Calculated properties

HSE06 gives an adatom of Li on free-standing monolayer 2H-MoSe2 (remark: depends on the cell's size; not checked against measurements) a binding energy of the free neutral atom to the sheet (positive if bound) of 1.49 eV.
r2SCAN-D4//ωB97X-D3(BJ) predicts that dissociative ionization of gaseous CHCl2Br into CCl2Br + H⁺ + 2 e⁻ by electron impact has a thermochemical onset at 0 K of 17.30 eV.
r2SCAN+rVV10 gives the etch step CCl4(g) → CCl2 (on 1 O) + 2 Cl (each on 1 Ti) (CCl4 breaking its C-Cl bond) on bare rutile TiO2(110) (1.15 nm² cell) (remark: sensitive to the slab's thickness; the saddle may be that of another motion) a chlorine-carbon distance in the transition-state geometry, for the bond that breaks of 3.65 Å and a lower bound on the imaginary frequency of the transition state of 40 cm⁻¹.
HSE06 gives Ta at an interstitial site in zinc-blende Ge0.5Si0.5 a d_min(Ta–Si), q = +2 of 2.44 Å, a d_min(Ta–Si), q = +1 of 2.43 Å, a d_min(Ta–Si), q = 0 of 2.42 Å and a d_min(Ta–Si), q = -1 of 2.43 Å.
r2SCAN predicts that antipolar orthorhombic (Pbca) HfO2 with Gd on 6.25% of the cation sites, Si on 3.12% of the cation sites and compensating vacancies on 1.56% of the O sites (stress-free, one quasi-random Hf29Gd2SiO63 cell) (remark: not checked against measurements) has an E − E_Pca2_1 of -7.4 meV per formula unit.
optB88-vdW//PBE0-D3(BJ) gives the gas-phase reaction BBr3 → BBr2 + Br (remark: not checked against measurements) an enthalpy change for the reaction at 298 K of 398.1 kJ mol⁻¹.
DD-PBE0 on HSE06 geometries gives an O monovacancy in Si2N2O (Cmc21) (charge +1, spin 1/2, about Cs symmetry, nucleus: N with 3 Si at 1.69 to 1.75 Å, 1.69 Å from the atom with the most spin, mean of 2 alike, the higher in isotropic coupling's size of 2 such) (remark: this charge is never the stable one) an isotropic hyperfine parameter A_iso of ¹⁴N of 13.2 MHz, a dipolar hyperfine coupling T of ¹⁴N (A∥ = A_iso + 2T) of 2.80 MHz, a quadrupolar coupling constant CQ for nitrogen-14 of -1.98 MHz and a spin-up minus spin-down electron count in the atom's Voronoi cell of 0.053 electrons.
HSE06 predicts that Zr on Si's site in GeSi3 (P-4m2) (an ordered alloy, on the 2g site with 2 Si + 2 Ge neighbours at a mean 2.38 Å) has a d_min(Zr–Si), q = 0 of 2.54 Å and an off-center displacement of Zr (charge state 0) of 0.91 Å.
HSE06 ΔSCF on r2SCAN geometries predicts that a Zn atom (neighbours O at 2.02, 2.07, 2.10, 2.10, 2.22 and 2.36 Å; nearest metal Ga at 2.86 Å) in InGaZnO4 in the amorphous state (defect-free, quenched sample 5) (remark: not checked against measurements; a learned potential made the glass) has a XPS chemical shift ΔEb of the Zn 2p level relative to its mean in the defect-free film of -0.15 eV.
RPBE//rev-vdW-DF2 gives the decomposition of surface-bound CH3CH2I to surface-bound C2H5 and iodine adatom on Mo(110) (remark: not checked against measurements) a ΔE_rxn (species adsorbed separately) of -1.69 eV.
transition-state theory on rev-vdW-DF2//r2SCAN+rVV10 (no better than guessing on published processes) gives the initial uptake of MoF6 with no inhibitor on bare Mo(110) vs. β-Si3N4(0001) (6.0 nm⁻² OH, 6.0 nm⁻² NH) (precursor at 10 Pa) (remark: this method missed its lab check on sticking probabilities; first steps on ideal surfaces, not a film's selectivity; the slab has a lower form; this approach missed its lab check on selectivity; uptake on Mo(110) may be too high) a log₁₀(r(Mo(110))/r(hydroxylated Si3N4)), T = 250 °C of 9.8, a log₁₀(r(Mo(110))/r(hydroxylated Si3N4)), T = 400 °C of 8.4 and a log₁₀(r(Mo(110))/r(hydroxylated Si3N4)), T = 550 °C of 7.5.
HSE06 gives a Si dangling bond (backed by two Si and one Ge, a centre of the Pb family) near the interface of SiO2 on Si0.5Ge0.5(001) strained to the silicon lattice (0.9 Å into the Si0.5Ge0.5 from interface 1, total charge +1, reaction: Si-H + H on an anion → bare Si + H2) (remark: one path at one site in one model; this method missed its lab check) a reverse energy barrier of 0.20 eV.
CCSD(T)//PBE0-D3(BJ) gives the gas-phase reaction GaCl2(Me-amd) → GaCl(Me-amd) + Cl (Me-amd: N,N'-dimethylacetamidinato) (remark: not checked against measurements) a bond dissociation enthalpy at 298 K of 439.7 kJ mol⁻¹.
scalar-relativistic MP2 gives an isolated pair of neutral Al and Cd atoms (lowest electronic state found, spin-unrestricted) (remark: unlike r2SCAN's) a difference between the numbers of majority- and minority-spin electrons at 1.5 Å of 1.
a collision-limit estimate on r2SCAN-D4//PBE0-D3(BJ) gives the gas-phase reaction HfCl3Br → HfCl3 + Br (remark: not checked against measurements) a maximum possible log10 k∞ at 200 °C, k∞ in s⁻¹ of -31.6, a maximum possible log10 k∞ at 300 °C, k∞ in s⁻¹ of -23.2 and a maximum possible log10 k∞ at 400 °C, k∞ in s⁻¹ of -17.3.
r2SCAN + T-matrix and Boltzmann transport predicts that a substitutional Sn impurity at the Si site in 3C-SiC (F-43m) (neutral, 1e20 defects/cm³) (remark: this method missed its lab check; may not be converged in the phonon mesh) has a lattice thermal conductivity reduction at room temperature of 58 % and a Δ(1/κ) at room temperature of 2.8 m K/kW.
rev-vdW-DF2 predicts that CH3C(CH3)NCH surface species on a CoSi2(111) slab with silicon termination has a nearest surface Si distance from adsorbate C of 1.92 Å, a nearest surface Co distance from adsorbate C of 2.02 Å, a nearest surface Si distance from adsorbate N of 1.91 Å, a longest carbon-nitrogen bond length in the adsorbate of 1.44 Å and a d_C–C of the adsorbed species of 1.49 Å.
ωB97M-V//PBE0-D3(BJ) predicts that the gas-phase reaction Si(NHiPr)(NMe2)3 → Si(NH2)(NMe2)3 + propene (remark: not checked against measurements) has a HTS − H_reactants at 298 K, single step of 292.0 kJ mol⁻¹, a single-step Gibbs free energy barrier at 298 K and 1 bar of 292 kJ mol⁻¹, a single-step Gibbs free energy barrier at 500 K and 1 bar of 292 kJ mol⁻¹ and a single-step Gibbs free energy barrier at 700 K and 1 bar of 292 kJ mol⁻¹.
rev-vdW-DF2 gives the surface reaction AlH(CH2CHCH2)_ads → Al(CH2CHCH2)_ads + H_ads on RhAl(110), Al/Rh termination (remark: this method puts whole depositions too far uphill) a ΔE_rxn (species adsorbed separately) of -0.08 eV.
r2SCAN+rVV10 predicts that a (111)-oriented rock-salt SrO/BaO superlattice (1 and 1 cation planes in turn, stress-free) (remark: not checked against measurements) has an energy relative to 0.5 rock-salt SrO + 0.5 rock-salt BaO of 44.7 meV per formula unit.
r2SCAN-D4//PBE0-D3(BJ) predicts that the gas-phase reaction Ti(OMe)4(NH3) → Ti(OMe)4 + NH3 (remark: not checked against measurements) has a bond dissociation enthalpy at 298 K of 42.3 kJ mol⁻¹.
PBEsol predicts that the band of the umbrella of GeH3 bonded to Si (one mode per cell) at the reacting site before the step GeH3* → GeH* + H2(g) (at two bonded surface atoms (Si-GeH3 and Si-H)) on otherwise H-covered Si(110) (1.3 nm² cell) (remark: not checked against measurements) has an integrated IR absorption intensity per cell, polarised along the surface normal of 66 km/mol.
r2SCAN+rVV10 predicts that the removal of one surface atom as H2O(g) on alpha-cristobalite SiO2(101) bearing 4.9 × 10¹⁴ F atoms/cm², after subsequent adsorption of 2.5 × 10¹⁴ HF molecules/cm² (1.63 nm² cell) (remark: not checked against measurements; a rebuilt layer, which a real surface needn't reach; an upper bound) has a removal energy at the easiest site found, with any ligands taken from the surface of 4.30 eV.
CCSD(T)//ωB97X-D3(BJ) gives the gas-phase reaction NH3 + cyclo[OSiH2OSiH2OSiH2OSiH2] → NH2SiH2OSiH2OSiH2OSiH2OH (second reactant: a molecular model of a siloxane ring of four Si; surface modeled: silica) (remark: not checked against measurements) a molar reaction enthalpy ΔrH at T = 298 K of 44.3 kJ mol⁻¹.
ωB97M-V with measured sublimation enthalpies and rev-vdW-DF2's formation energy of the solid predicts that the reaction NiCp(NO)(g) + 2 Al(CH3)3(g) → NiAl(s) + Al(CH3)2Cp(g) + HCN(g) + CO(g) + 3/2 H2(g) + 2 CH4(g) (remark: this method missed its lab check) has a 298 K reaction enthalpy of -3.43 eV.
r2SCAN with HSE06 band edges predicts that a substitutional K impurity at the Sn site in cassiterite (SnO2) (remark: a further charge may be stable) has a highest thermodynamically stable charge state of -1 e and a minimum stable charge q_min of -3 e.
HSE06+rVV10 on r2SCAN+rVV10 geometries gives one Hf atom on free-standing monolayer 1H-MoSe2 with one Mo vacancy (remark: not checked against measurements; leaving the opening costs more) a barrier to cross the sheet from its most stable binding site of 7.07 eV.
ωB97M-V/SMD//B3LYP-D4 with no outer waters predicts that Al(CH4N2O)(H2O)5³⁺ (aq) (octahedral, singlet, ligand bound by 1 carbonyl O; ligand, in any protonation state: urea) has a net atomic charge of aluminum from intrinsic atomic orbitals of 1.55 e, an intrinsic atomic orbital charge on the urea ligand of 0.29 e, a mean IAO fragment charge per aquo ligand of 0.23 e and an IAO charge on the most positive H of 0.460 e.
ωB97M-V//ωB97X-D3(BJ) predicts that gas-phase cleavage of BF(NH2)2⁺ into BF(NH2) and NH2 with charge retention on NH2 (remark: not checked against measurements) has a D(0 K) of 7.09 eV.
harmonic transition-state theory on r2SCAN+rVV10//rev-vdW-DF2 gives the reaction Hf(NH2)Cl3* → HfCl3* + NH2* on Hf/N-terminated HfN(100) (remark: the same calculation in rev-vdW-DF2 missed its lab check on barriers; the program warned about an electronic state) a decadic logarithm of the forward rate coefficient in s⁻¹ at 200 °C of -4.0, a decadic logarithm of the forward rate coefficient in s⁻¹ at 300 °C of -1.0, a decadic logarithm of the forward rate coefficient in s⁻¹ at 400 °C of 1.1 and a log10(k_rev/s⁻¹) at 300 °C, per site at unit coverages of 10.1.
PBE0-D3(BJ)//ωB97X-D3(BJ) predicts that the gas-phase ion-pair formation e⁻ + MgMe2 → MgMe⁺ + CH3⁻ + e⁻ (remark: not checked against measurements) has a thermochemical onset at 0 K of 9.33 eV.
LAK on r2SCAN geometries predicts that an O atom (neighbours Ga at 1.87 Å (which has 4 O), Ga at 1.90 Å (4 O), Ga at 2.13 Å (4 O); 2.45 Å from the defect) at an O vacancy (charge +1; the missing O was bonded to 3 Ga; nearest metals Ga at 1.8 Å, Ga at 1.9 Å, Ga at 2.6 Å, Ga at 3.1 Å and Ga at 3.5 Å) in Ga2O3 in the amorphous state (remark: a learned potential made the glass; this form is never the stable one in HSE06) has a s-like net spin within the atom's PAW radius of 0.012 electrons and a p spin population ρp inside the atom's PAW sphere of 0.054 electrons.